First-principles data

[PBEsol on HSE06 geometries] hexagonal gallium nitride, iron dopant on a gallium site neighboring an oxygen dopant on a nitrogen site, charge +1, spin 5/2, about Cs symmetry, nucleus: N with 1 Fe at 1.94 Å and 3 Ga at 1.95 to 1.96 Å, 1.94 Å from the atom with the most spin, mean of 2 alike: ¹⁴N isotropic hyperfine coupling constant = 3.86 MHz, ¹⁴N dipolar HFCC A_dip (A∥ = A_iso + 2A_dip) = 0.98 MHz, ¹⁴N nuclear quadrupole coupling constant = -0.67 MHz, N↑ − N↓ in the atom's Voronoi cell = 0.224 electrons
[PBEsol on HSE06 geometries] wurtzite aluminum nitride, yttrium dopant on an aluminum site neighboring a native nitrogen interstitial, charge +2, spin 1/2, about C1 symmetry, nucleus: N with 4 Al at 1.82 to 1.91 Å, 3.33 Å from the atom with the most spin: ¹⁴N isotropic hyperfine coupling constant = 5.44 MHz, ¹⁴N dipolar HFCC A_dip (A∥ = A_iso + 2A_dip) = 1.86 MHz, ¹⁴N nuclear quadrupole coupling constant = -0.37 MHz, N↑ − N↓ in the atom's Voronoi cell = 0.035 electrons
[PBEsol on HSE06 geometries] beta-silicon nitride, aluminum dopant on a silicon site neighboring a boron dopant on a silicon site, charge -1, spin 1/2, about Cs symmetry, nucleus: N with 3 Si at 1.73 to 1.75 Å, 2.84 Å from the atom with the most spin, mean of 2 alike: ¹⁴N isotropic hyperfine coupling constant = 3.21 MHz, ¹⁴N dipolar HFCC A_dip (A∥ = A_iso + 2A_dip) = 4.39 MHz, ¹⁴N nuclear quadrupole coupling constant = -1.46 MHz, N↑ − N↓ in the atom's Voronoi cell = 0.082 electrons
[r2SCAN on HSE06 geometries] h-BN (P63/mmc), Si on B's site next to a vacancy of B, at the measured lattice, charge -3, spin 1/2, about C1 symmetry, nucleus: N with 3 B at 1.44 to 1.47 Å, 3.27 Å from the atom with the most spin (remark: in a test radical the isotropic part was over 25% off the all-electron value): ¹⁴N isotropic hyperfine coupling constant = 7.12 MHz, ¹⁴N dipolar HFCC A_dip (A∥ = A_iso + 2A_dip) = 1.39 MHz